{"compound": "CoInNbS3", "space_group": "#11", "method": "DFT (r2SCAN)", "states at the Fermi level [per eV per atom]": 0.11}
{"compound": "Y5Co2Cu", "space_group": "I4/mcm", "method": "DFT (r2SCAN)", "states at the Fermi level [per eV per atom]": 0.87}
{"compound": "LaVNiP2", "space_group": "#119", "method": "DFT (r2SCAN)", "states at the Fermi level [per eV per atom]": 0.31}
{"compound": "SrMgRhCu", "space_group": "#160", "method": "DFT (r2SCAN)", "states at the Fermi level [per eV per atom]": 0.46}
{"compound": "skutterudite NiSb3", "method": "DFT (r2SCAN)", "states at the Fermi level [per eV per atom]": 0.63}
{"compound": "Ca3YAl8", "space_group": "#160", "method": "DFT (r2SCAN)", "states at the Fermi level [per eV per atom]": 0.41}
{"compound": "YCo2Ga", "space_group": "#51", "method": "DFT (r2SCAN)", "states at the Fermi level [per eV per atom]": 0.62}
{"compound": "CaIrZnSn", "space_group": "#36", "method": "DFT (r2SCAN)", "states at the Fermi level [per eV per atom]": 0.42}
{"compound": "Y3O", "space_group": "#182", "method": "DFT (r2SCAN)", "states at the Fermi level [per eV per atom]": 0.86}
{"compound": "La8IrAl2", "space_group": "#12", "method": "DFT (r2SCAN)", "states at the Fermi level [per eV per atom]": 0.90}
{"compound": "ScAgAuZn", "space_group": "#216", "method": "DFT (r2SCAN)", "states at the Fermi level [per eV per atom]": 0.51}
{"compound": "YMnGa2", "space_group": "#63", "method": "DFT (r2SCAN)", "states at the Fermi level [per eV per atom]": 0.49}
{"compound": "SrLaAl4", "space_group": "#216", "method": "DFT (r2SCAN)", "states at the Fermi level [per eV per atom]": 0.52}
{"compound": "Hf5ZrRu6", "space_group": "#65", "method": "DFT (r2SCAN)", "states at the Fermi level [per eV per atom]": 0.16}
{"compound": "BaMgAs2", "space_group": "#42", "method": "r2SCAN+rVV10", "states at the Fermi level [per eV per atom]": 0.034}
{"compound": "La4Rh4Ge3", "space_group": "#15", "method": "DFT (r2SCAN)", "states at the Fermi level [per eV per atom]": 0.42}
{"compound": "V2CrGa2", "space_group": "#12", "method": "DFT (r2SCAN)", "states at the Fermi level [per eV per atom]": 0.42}
{"compound": "La5ZnGe2", "space_group": "#140", "method": "DFT (r2SCAN)", "states at the Fermi level [per eV per atom]": 0.77}
{"compound": "CaTi2Ir2", "space_group": "#139", "method": "DFT (r2SCAN)", "states at the Fermi level [per eV per atom]": 0.80}
{"compound": "Pd2GaAl2", "space_group": "#164", "method": "DFT (r2SCAN)", "states at the Fermi level [per eV per atom]": 0.22}
{"compound": "VRh2Pt6", "space_group": "#12", "method": "DFT (r2SCAN)", "states at the Fermi level [per eV per atom]": 1.01}
{"compound": "BaMgAg2Au", "space_group": "#44", "method": "DFT (r2SCAN)", "states at the Fermi level [per eV per atom]": 0.48}
{"compound": "CsCl-type HoCd", "method": "DFT (r2SCAN)", "states at the Fermi level [per eV per atom]": 0.81}
{"compound": "NiIrAs6", "space_group": "#12", "method": "DFT (r2SCAN)", "states at the Fermi level [per eV per atom]": 0.38}